First-principles data

- AlRu2W (space group Fm-3m, #225): PET-OMat-S (machine-learned potential) elastic constant C11 240.0 GPa, elastic constant C12 248.4 GPa, elastic constant C44 104.6 GPa